{"formula": "VCrB", "sg": "Ima2", "xc": "r2SCAN", "mean nearest-neighbour (NN) distance of vanadium for a coordination number of 15 [Å]": 2.564}